Simulation summary

According to r²SCAN, LiAgAl (space group P3m1) has a mean Bader basin volume V_Bader of Li of 3.5 Å3, a mean Bader basin volume V_Bader of Ag of 28.0 Å3 and a mean Bader basin volume V_Bader of Al of 14.8 Å3.